Q: What does PBE0-D3(BJ) give for the gas-phase reaction Hf(NMe2)4 → Hf(NMe2)3 + NMe2 (remark: not checked against measurements)?
A: The bond-breaking enthalpy at 298 K is 374.2 kJ mol⁻¹ and the reaction entropy change at 298 K, 1 bar is 181 J/(mol K).

Q: What does RPBE//rev-vdW-DF2 give for the reaction cyclo[CH(O)CH2CHCHCHCH]* + O* → cyclo[CCHCH2CH(O)CHCH]* + OH* on Ru(10-15)?
A: The barrier height from the separately adsorbed reactants is 1.46 eV.

Task: estimate the transition-state theory on optB88-vdW//r2SCAN+rVV10 result for the reaction Hf(NMe2)4 → Hf(NMe2)3* + NMe2* (Hf(NMe2)4 = tetrakis(dimethylamido)hafnium) at a full inhibitor layer of (dimethylamino)dimethyl(octyl)silane (bound by SiMe2(nOct)(NMe2) → SiC12H28N* + ½ H2; 1.3 per nm²) on Cu (111), bare (in-plane cell area 1.48 nm², pressure of the gas 10 Pa) (remark: not checked against measurements; an unconfirmed saddle; the inhibitors move aside, over an unknown barrier; the product can fall back, so it assumes a further step that takes 1 s; with estimated vibrations).
Answer: lg(r_net / s⁻¹) per site, competing pathways excluded, T = 150 °C -26.3, lg(r_net / s⁻¹) per site, competing pathways excluded, T = 250 °C -24.8 and lg(r_net / s⁻¹) per site, competing pathways excluded, T = 350 °C -23.8

Task: estimate the PBEsol at r2SCAN's lattice result for a N-on-Ga antisite in wurtzite GaN (space group P63mc) (charge +2, Cs symmetry, local vibrational mode: the 2nd highest of 7).
Answer: harmonic frequency ω 919 cm-1

Q: What does ωB97M-V//ωB97X-D3(BJ) give for gas-phase fragmentation of the TiF(NH2)⁻ anion to TiF⁻ and neutral NH2 (remark: not checked against measurements)?
A: The dissociation energy D_0 is 3.74 eV.

Task: estimate the r2SCAN+rVV10 result for AlMeCl2 adsorbed on bare C54-TiSi2(001) (adsorbed as the whole molecule, 0.64 per square nanometre) (remark: the thin slab distorts; the surface is metastable, as it has a lower form; at best metastable, as a reacted form is lower in r2SCAN+rVV10).
Answer: shortest Cl-Ti bond length between adsorbate and surface 2.53 Å, shortest Al-Si bond length between adsorbate and surface 2.43 Å, maximum change in Al–Cl bond length upon adsorption 0.201 Å, maximum change in Al–C bond length upon adsorption 0.020 Å and maximum change in C–H bond length upon adsorption 0.004 Å

Q: What does scalar-relativistic LDA give for an isolated C⁰–Co⁰ atom pair (zero of energy at infinitely separated atoms, lowest electronic state obtained) (remark: not checked against measurements)?
A: The energy relative to the separated atoms at R = 1.4 Å is -6.160 eV.

Task: estimate the r2SCAN ΔSCF result for F on C's site next to P on C's site in 4H-SiC (space group P63mc) (4H polytype, charge +2, on the C site with 4 Si at 1.89 Å, atom: Si with 2 C at 1.85 to 1.86 Å, 1 P at 2.22 Å and 1 Si at 2.58 Å, 2.2 Å from the defect) (remark: such values missed their lab check; the frozen core may make Si's shifts 10 to 20% too large).
Answer: silicon 2p core-electron binding energy minus its value at the same site in the defect-free lattice 0.34 eV, Si 2p core-level binding energy shift relative to the average over Si sites in the perfect crystal 0.36 eV, initial-state contribution to the Si 2p core-level shift relative to the same site in the perfect crystal 0.75 eV and final-state relaxation contribution to the Si 2p BE shift from the perfect-lattice value at the same site -0.41 eV

Q: What does PBE0-D3(BJ) on r2SCAN+rVV10 geometries give for one HCl molecule in Si40O40N18C10H14 model of amorphous SiOCN with 11 at.% hydrogen (lowest-energy interstitial site of one cell, centre 2.7 Å from the nearest pristine host atom, shortest contact with the host H···O 1.74 Å) (remark: not checked against measurements; the glass is a bond-switching model; for the intact gas, which may also react with the glass)?
A: The gas insertion energy E_ins (w.r.t. the free gas, negative for binding) is -0.60 eV.

Q: What does DFT-r2SCAN give for cleavage fracture on a (111) plane decorated with Mo_Al substitutional defects in Al (space group Fm-3m) (molybdenum sheet concentration 3.63/nm², equivalent to 1 in every 4 primitive planar cells, neutral supercell, split at an interlayer distance of 2.30 Å)?
A: The unrelaxed E_sep (opening δ = 2.2 Å) is 2.042 J/m^2 and the unrelaxed cleavage energy at full separation is 2.270 J/m^2.

Q: What does PBEsol on r2SCAN+rVV10 geometries give for a N vacancy at the 180° domain wall on (10-10) in wurtzite AlN (zigzag IDB* held planar during migration, +4% biaxial strain normal to the polar axis, one defect in charge state +1 per 94 Å² of boundary) (remark: not checked against measurements; uncorrected for its images' field, which can attract the wall)?
A: The barrier to the wall stepping through the defect in the more favourable direction is 1.527 eV, the energy barrier for the domain wall to step through the defect in the harder direction is 1.673 eV, the overall barrier to wall passage through the defect, lower-barrier direction is 1.903 eV and the overall migration barrier of the domain wall past the defect in the harder direction is 1.917 eV.

Q: What does r2SCAN+rVV10//rev-vdW-DF2 give for C2H6(ads) on Pt(111) (remark: the same calculation in rev-vdW-DF2 missed its lab check on binding energies)?
A: The harmonic ΔG_ads at 200 °C, 10 Pa is 0.57 eV, the harmonic ΔG_ads at 300 °C, 10 Pa is 0.76 eV and the harmonic ΔG_ads at 400 °C, 10 Pa is 0.95 eV.

Q: What does ωB97M-V/SMD//B3LYP-D4 with 12 explicit outer waters give for [Co(C5H8NO2)(H2O)4]+ in water (octahedral, quartet, ligand bound by 1 amine N and 1 carboxyl O; ligand, in any protonation state: L-prolinate)?
A: The Σq_IAO(outer H2O) is 0.21 e.

Q: What does DFT-r2SCAN give for polar orthorhombic (Pca21) ZrO2 with Sr on 3.12% of the cation sites and compensating vacancies on 1.56% of the O sites (epitaxially strained to the (001) plane of the polar phase at +2% biaxial strain, in its own lowest-energy orientation, single Zr31SrO63 SQS) (remark: not checked against measurements)?
A: The shortest edge length of the pseudo-cubic unit cell is 5.025 Å, the intermediate pseudo-cubic cell parameter is 5.179 Å and the longest edge of the pseudocubic cell is 5.403 Å.

Task: estimate the rev-vdW-DF2//r2SCAN+rVV10 result for the reaction OctSH → C8H17S* + H* (by C-H scission; OctSH = 1-octanethiol) on W (110), bare (1.48 nm² periodic slab model) (remark: not checked against measurements).
Answer: E(adsorbed products) − E(separated reactants) -2.59 eV

Q: What does r2SCAN on HSE06 geometries give for an As atom occupying a N lattice site in β-N4Si3 (charge -3, spin 1/2, on the N site with 3 Si at a mean 1.74 Å, about C1 symmetry, nucleus: N with 3 Si at 1.70 to 1.82 Å, 4.11 Å from the atom with the most spin) (remark: this charge is never the stable one; in a test radical the isotropic part was over 25% off the all-electron value)?
A: The ¹⁴N Fermi contact hyperfine constant is 19.4 MHz and the b(¹⁴N) in A∥ = a + 2b is 2.31 MHz.

Q: What does HSE06 on r2SCAN geometries give for an O atom (bonded to 1 Ga and 2 Zn; 2.76 Å from the defect) at an O vacancy (charge +2; the missing O was bonded to 1 In and 3 Zn; nearest metals In at 2.2 Å, Zn at 2.3 Å, Zn at 2.4 Å, Zn at 2.5 Å and Ga at 3.6 Å) in reduced-density amorphous InGaZnO4 (ρ = 5.24 g cm⁻³) (remark: such values missed their lab check; a learned potential made the glass; includes a lasting rearrangement of the glass)?
A: The ¹⁷O quadrupolar coupling constant C_Q is 6.16 MHz.

Q: What does DFT-r2SCAN give for an Ag atom occupying a Sn lattice site in O4SnZn2 (space group P4122) (remark: the spin is unsure)?
A: The number of singly occupied orbitals in the +1 charge state is 0.0, the number of singly occupied orbitals in the 0 charge state is 1, the number of singly occupied orbitals in the -1 charge state is 2, the number of singly occupied orbitals in the -2 charge state is 1, the Ag site-projected magnetic moment inside the PAW augmentation sphere, defect charge 0 is 0.29 μB and the Ag site-projected magnetic moment inside the PAW augmentation sphere, defect charge -1 is 0.71 μB.

Task: estimate the HSE06 on r2SCAN+rVV10 geometries result for a perovskite cell of 8 CaTiO3 units with 5 of its titanium atoms replaced by hafnium (single quasirandom configuration, fully relaxed at zero pressure) (remark: not checked against measurements).
Answer: energy of formation from the perovskites, 0.375 CaTiO3 + 0.625 CaHfO3 62.1 meV per formula unit

Q: What does DFT-r2SCAN give for an O atom (bonded to 1 In, 1 Ga and 1 Zn; 2.80 Å from the defect) at an O vacancy (charge 0; the missing O was bonded to 1 Ga and 3 Zn; nearest metals Ga at 1.4 Å, Zn at 1.7 Å, Zn at 2.0 Å, Zn at 2.2 Å and In at 2.9 Å) in amorphous In-Ga-Zn oxide (In:Ga:Zn = 1:1:2) (remark: such values missed their lab check; a learned potential made the glass)?
A: The ¹⁷O quadrupolar coupling constant C_Q is 4.76 MHz and the asymmetry η_Q of the quadrupole coupling tensor is 0.55.

Q: What does scalar-relativistic ωB97M-V give for an isolated pair of neutral Fe and Sn atoms (lowest electronic state found, relative to the separate atoms) (remark: not checked against measurements)?
A: The energy relative to the separated atoms at R = 0.3 Å is 8232.8 eV, the energy relative to the separated atoms at R = 0.35 Å is 5552.3 eV, the energy relative to the separated atoms at R = 0.4 Å is 3876.9 eV, the energy relative to the separated atoms at R = 0.45 Å is 2801.3 eV, the energy relative to the separated atoms at R = 0.5 Å is 2040.6 eV and the energy relative to the separated atoms at R = 0.6 Å is 1083.6 eV.

Q: What does optB88-vdW on rev-vdW-DF2 geometries give for an ordered monolayer of the carboxylic acid C19H38O2 (R-COOH → RCOO* + H*, R = octadecyl, H* on a surface anion) on clean anatase TiO2(101) surface (grafting density 2.58 molecules/nm², 1 per simulation cell) (remark: this kind of calculation missed its lab check; such changes were mostly too negative)?
A: The ΔWF upon coating (vacuum-level offset, band bending not included) is -1.07 eV.

Task: estimate the DFT-r2SCAN result for an As dangling bond (backed by one Al, one Ga and one In) with added Cl near the interface of Al2O3 on As-terminated In0.5Ga0.5As(001) (interface 2: In0.5Ga0.5As(001)/Al2O3, lower In0.5Ga0.5As face, As termination, 0.8 Å into In0.5Ga0.5As) (remark: one site in one model; shallow levels aren't counted; a lower structure may be missing; the passivant doesn't stay bonded at the defect; includes a wider rearrangement of the stack; the defect moves or rebonds away from this site).
Answer: equilibrium defect charge state across the full band gap of In0.5Ga0.5As -2 e

Task: estimate the r2SCAN+rVV10 result for LaInO3 (ilmenite type) (sp. gr. R-3, zero applied stress) (remark: not checked against measurements; the ilmenite-type cell's phonons weren't tested).
Answer: min. lattice const. 5.810 Å, median of the lattice constants a, b and c 5.810 Å, length of the longest cell axis 15.290 Å, formula unit volume V_fu 74.49 Å^3 and maximum atomic offset with respect to the ideal structure 0.12 Å